First-principles data

hexagonal CdLaPd (10-10) [P-62m], 19.8 Å film by PET-OMat-S (machine-learned potential) -> E<sub>surf</sub> 0.92 J m-2
tetragonal Ba<sub>2</sub>Sr<sub>2</sub>Zn (001) [I4/mmm], 13.4 Å film by DFT-PBEsol -> D(E) averaged from about 0.2 eV below to about 0.2 eV above E<sub>F</sub> 1.159 states/eV per atom
Ba3Ga4Si2 [C2/m] by DFT-PBEsol -> D(E) averaged from about 0.4 eV below to about 0.4 eV above E<sub>F</sub> 0.511 states/eV per atom
orthorhombic Br<sub>5</sub>CsMgRb<sub>2</sub> [Immm], Ba atom occupying a Rb lattice site, 1 in 8 by DFT-HSE06 (remark: doubtful: it includes the strain energy of another functional's geometry) -> substitution energy E<sub>sub</sub> 0.69 eV
triclinic Ag<sub>2</sub>Cd<sub>2</sub>Ga<sub>2</sub>Se<sub>5</sub>Te [P1] by DFT-HSE06 -> energy of mixing ΔE<sub>mix</sub> (reference states: AgCdGaTe<sub>3</sub> and AgCdGaSe<sub>3</sub>, both in space group Cc) -2.131 meV per atom
tetragonal HgMgPb<sub>2</sub>Se<sub>4</sub> [I-42m] by PET-OMat-S (machine-learned potential) -> max. Γ phonon freq. (computed cell) 236.7 cm^-1
tetragonal AsBaGaRh<sub>2</sub> [I4mm] by DFT-r2SCAN -> cell volume per atom 21.4 Å^3/atom
trigonal In<sub>2</sub>La<sub>2</sub>NiPt<sub>3</sub> (11-20) [P3m1], 6.9 Å film by r²SCAN+rVV10 -> D(E) averaged from about 0.2 eV below to about 0.2 eV above E<sub>F</sub> 0.547 states/eV per atom
orthorhombic Cl<sub>2</sub>H<sub>2</sub>MgO (100) [Pnma], 13.2 Å film by DFT-HSE06 -> ionization potential (IP) 8.21 eV
HfZr2Zn3 [P4/mmm] by DFT-HSE06 -> D(E) averaged from about 0.4 eV below to about 0.4 eV above E<sub>F</sub> 0.282 states/eV per atom
beta-Ti3Au [Pm-3n], Mn substituting for Ti, 1 in 24 by DFT-r2SCAN (remark: doubtful: the cells may be in different spin or electronic states, so their differences needn't come from the stated change) -> unit-cell edge length a 5.083 Å, mean dopant–neighbour distance over the 14 closest atoms 2.942 Å, lattice volume change on a per-atom basis -0.076 %
tetragonal Rh<sub>2</sub>ScZr [P4/mmm], Ti atom occupying a Sc lattice site, 1 in 8 by r²SCAN+SOC (remark: doubtful: it includes the strain energy of another functional's geometry) -> substitution energy E<sub>sub</sub> 0.81 eV
cubic AlFeIrNb [F-43m], neutral Ir vacancy defect, 32-atom cell, from the pure elements by DFT-PBEsol -> formation enthalpy 1.74 eV
LaNi2SnP [P4/nmm] by DFT-HSE06 -> calculated band gap 0.00 eV
Mg6GaAl [P4/mmm] by DFT-r2SCAN (remark: doubtful) -> D(E) averaged from about 0.4 eV below to about 0.4 eV above E<sub>F</sub> 0.350 states/eV per atom
trigonal Mo<sub>2</sub>S<sub>8</sub>WZr [P3m1], Fe atom occupying a Mo lattice site (site 2 of 2), 1 in 8 by DFT-r2SCAN (remark: doubtful: it includes the strain energy of another functional's geometry) -> substitution energy E<sub>sub</sub> 3.16 eV
tetragonal Bi<sub>5</sub>Sr<sub>8</sub>Zn [I-4], neutral Zn-on-Bi antisite defect (site 1 of 2), 28-atom cell, from the pure elements by PET-OMAD-S (machine-learned potential) -> formation enthalpy 2.53 eV
MgYPd [Pnma] by DFT-PBEsol -> cell volume per atom 21.0 Å^3/atom
monoclinic AgAsPbS<sub>3</sub> (001) [P2<sub>1</sub>/c], 7.3 Å film by MACE-MPA-0 (machine-learned potential) -> E<sub>surf</sub> 0.19 J m-2
monoclinic Ac<sub>2</sub>MnNiO<sub>6</sub> [C2/m], neutral Ni-on-Mn antisite defect, 40-atom cell by DD-r²SCANH -> calculated largest energy gap near the Fermi level 1.163 eV, calculated HOMO-LUMO gap 1.163 eV, cell spin magnetic moment 17 μB, maximum site-projected spin moment 2.866 μB
Cd7Se5Te2 [R3m], neutral Cd-on-Te antisite (site 2 of 2), 42-atom cell by CAM-B3LYP -> calculated largest energy gap near the Fermi level 2.815 eV, calculated HOMO-LUMO gap 2.815 eV
monoclinic O<sub>8</sub>W<sub>3</sub> [P2/c], Nb atom occupying a W lattice site (site 1 of 2), 1 in 12 by DFT-PBEsol -> substitution energy E<sub>sub</sub> -2.19 eV
TiCrC2 [P63/mmc], N substituting for C, 1 in 16 by DFT (LDA) (remark: doubtful: it includes the strain energy of another functional's geometry) -> substitution energy E<sub>sub</sub> -1.90 eV
monoclinic Ge<sub>2</sub>STe (110) [P2<sub>1</sub>/m], 13.1 Å film by DFT-r2SCAN -> ionization potential (IP) 5.00 eV